Calculated properties

Calculations on P on As's site at the Ga core of the perfect 60° dislocation in GaAs [F-43m] (Burgers vector 1/2⟨110⟩, line along ⟨110⟩, glide plane (111), core structure: glide set, with a 5/7 ring and a single period, one defect per 16.0 Å of line) with r2SCAN yield a shortest interatomic distance from P in the bulk crystal (charge state 0) of 2.39 Å, a net charge on the phosphorus atom from Löwdin population analysis, for the bulk defect with total charge 0 of -0.07 e and a bulk defect relaxation volume (q = 0) of -5.4 Å^3.
Calculations on the reaction O-H* + O-Al(OH)2* → (O)2Al(OH)* + H2O (condensation; following O-H* + AlMe3 → O-AlMe2* + CH4 and then O-AlMe2* + H2O → O-AlMe(OH)* + CH4 and then O-AlMe(OH)* + H2O → O-Al(OH)2* + CH4; the grafted Al is bonded to one O and one OH of the surface) on amorphous SiO2 with 4.1 OH per nm² (1.45 nm² cell) with HSE06-D3(BJ)//r²SCAN+rVV10 with a CCSD(T) cluster correction (remark: not checked against measurements; one patch of a glass that a learned potential made) yield an energy of the separated products relative to the initial state of 1.52 eV, a reaction energy to the bound products, pre-desorption of 0.03 eV and a desorption energy of the gas-phase product of 1.49 eV.
With r²SCAN+rVV10, we obtain for an unsupported (001) nanosheet comprising 6 cationic layers of antipolar Pbca-HfO2 (indexing cell: 10.0 × 5.2 × 5.0 Å, surfaces: bare, defects per 52 Å² cell: 2 Al_Hf and 1 V_O, dopant position: outermost cation layer) (remark: this method missed its lab check; the doped film is only metastable with the dopants in the middle) a ΔE_seg vs. mid-slab site (< 0 if segregation is favored) of -1.437 eV per Al.
Calculations on the gas-phase abstraction Ni(dmap)2 + CH3 → Ni(CH3N(CH3)CH2C(CH3)O)(dmap) + CH4 (dmap: 1-dimethylamino-2-propoxide) with transition-state theory with Eckart tunneling on PW6B95-D3(BJ)//ωB97X-D3(BJ) (remark: not checked against measurements) yield a log₁₀ of the rate coefficient in cm³ molecule⁻¹ s⁻¹ at 100 °C in the high-pressure limit of -14.2, a log₁₀ of the rate coefficient in cm³ molecule⁻¹ s⁻¹ at 200 °C in the high-pressure limit of -13.9, a log₁₀ of the rate coefficient in cm³ molecule⁻¹ s⁻¹ at 300 °C in the high-pressure limit of -13.7 and a log₁₀ of the rate coefficient in cm³ molecule⁻¹ s⁻¹ at 400 °C in the high-pressure limit of -13.5.
Calculations on the P–Mg complex (P_C–Mg_Si) in 4H-SiC (4H polytype, charge -1, on the C site with 4 Si at 1.89 Å and the Si site with 4 C at 1.88 to 1.89 Å, atom: Si with 3 C at 1.86 to 1.88 Å and 1 P at 2.12 Å, 2.1 Å from the defect) with HSE06 ΔSCF on r²SCAN geometries (remark: such values missed their lab check; the frozen core may make Si's shifts 10 to 20% too large) yield a Si 2p core-level shift relative to the same site in the perfect crystal of -0.46 eV and a Si 2p core-level shift with respect to the site-averaged pristine bulk value of -0.44 eV.
Calculations on a single Co adatom on one layer of pseudomorphic Ir on Cu(111) with r²SCAN+rVV10 (remark: probably depends on the cell's size; the added element's arrangement is assumed) yield a d(ad–Ir), shortest, most stable site of 2.44 Å, an elevation above the unadsorbed surface's outermost atom at the energetically lowest site of 1.93 Å, a net Bader charge at the lowest-energy adsorption site of 0.57 e and a magnitude of the adatom's Hirshfeld magnetic moment (spin only) at the lowest-energy site of 2.23 μ_B.
Calculations on Ge on Mg's site in MgZnSe2 [P-4m2] (an ordered alloy) with G0W0@r²SCAN + r²SCAN+rVV10 relaxation energies (remark: the host's gap may be too narrow; not converged with the cell's size; not checked against measurements) yield a trap level E_t − E_v (+/2+) of 1.64 eV and a trap level E_t − E_v (0/+) of 1.89 eV.
With binary-encounter-Bethe (BEB) theory on G0W0 levels//ωB97X-D3(BJ), we obtain for gaseous SeH(SH) (name: hydrido(sulfanyl)selenium) (remark: this method missed its lab check) a maximum total EI cross section of 9.23 Å².
Calculations on a C atom (bonded to 2 H, N and C; one of 6 alike) of intact adsorbed Ta(NtBu)(NEt2)3 on pristine p(2×2)-reconstructed Si(100) with buckled dimers (surface coverage 0.42 nm⁻²) with r²SCAN on r²SCAN+rVV10 geometries (remark: at best metastable, as a reacted form is lower) yield a C Bader charge (ground state) of 0.29 e, a final-state Bader charge of C, including the core-hole charge of -0.81 e, a change in adsorbate Bader electron population from the ground state to the core-hole state (overestimates electron transfer) of 0.22 and an initial-state C 1s CLS range over like atoms (max − min) of 0.29 eV.
With RPBE//r²SCAN+rVV10, we obtain for the removal of one surface atom as Rh(g) on Rh(100) + 27.9 F/nm² (adsorbed on the bare surface) (1.15 nm² surface cell) (remark: not checked against measurements; a rebuilt layer, which a real surface needn't reach; an upper bound; its electronic state is in doubt; r2SCAN+rVV10's magnetism here may be an artefact) a removal energy of the most easily removed site found, with surface species providing any ligands of 4.49 eV.
With RPBE on rescaled r²SCAN geometries, we obtain for the Ti-B pair (Ti on Ru's site and interstitial B) in Ru [P63/mmc] (96-site supercell) (remark: not checked against measurements) an E_bind for the most energetically favourable geometry found (positive if bound) of 0.133 eV.
Calculations on the reaction Hf-O + CH3OH → Hf-OCH3 + H-O of one molecule with one Hf-O bond in a-HfSiO4 (Hf–O site (1.87 Å, chosen for a low product energy), reactant complex: attacked Hf bonded to 6 O, leaving O to 2 Hf, angle 149° relative to the bond) with r²SCAN+rVV10 (remark: a learned potential made the glass; other bonds change too) yield a separation between the Hf under attack and the departing O of 1.92 Å, a Hf–O distance (attacked atom to the molecule's O) of 2.20 Å, a separation between the incoming molecule's O and the transferred H of 1.00 Å and an interatomic distance between the departing O and the migrating H of 2.38 Å.
Calculations on atomic S on the Al/Co-terminated CoAl(110) surface (1.5 S atoms/nm², most stable site) with rev-vdW-DF2 (remark: this method missed its lab check on pure metals) yield an adsorption energy of S relative to H2S(g) − H2(g) (negative = exothermic) of -2.11 eV.
With PBEsol on HSE06 geometries, we obtain for an O vacancy (charge 0; 0.4 Å into the amorphous Al2O3 from the interface; nearest its centre are Zn at 1.7 Å, Al at 1.8 Å and Zn at 1.8 Å) in a stack of amorphous Al2O3 film on amorphous In3GaZn2O8 (remark: atoms' shifts narrowly missed their lab check; one small model of the interface) a defect-induced Zn 2p BE shift in the initial-state approximation (one atom, 1.7 Å from the defect center) of 0.85 eV, a defect-induced Al 2p BE shift in the initial-state approximation (one atom, 1.8 Å from the defect center) of 0.55 eV, a defect-induced Zn 2p BE shift in the initial-state approximation (one atom, 1.8 Å from the defect center) of 0.68 eV, a defect-induced Al 2p BE shift in the initial-state approximation (one atom, 2.3 Å from the defect center) of 0.14 eV, a defect-induced O 1s BE shift in the initial-state approximation (one atom, 2.4 Å from the defect center) of 0.02 eV and a defect-induced O 1s BE shift in the initial-state approximation (one atom, 2.7 Å from the defect center) of 0.31 eV.
Calculations on interstitial S at the 1/2⟨111⟩ screw dislocation in Nb [Im-3m] (1/2⟨111⟩ dislocation, line along ⟨111⟩, one defect every 8.5 Å along the dislocation) with PBEsol (remark: the same calculation in r2SCAN missed its lab check in other metals) yield a binding energy to the dislocation (positive = attractive) of 0.63 eV.
With HISS, we obtain for F-doped amorphous Ga-Zn-O (one F_O, Ga:Zn = 1:2) (at the oxygen site with four zinc nearest neighbours at 1.95, 1.97, 2.00 and 2.02 Å prior to defect formation) (remark: a learned potential made the glass; not checked against measurements; one site in one model; includes a lasting rearrangement of the glass) a Fermi level, counted upwards from the conduction band minimum, at which the ion takes two electrons and parts into a neutral O vacancy and a distant ion (charge +1) of 0.61 eV.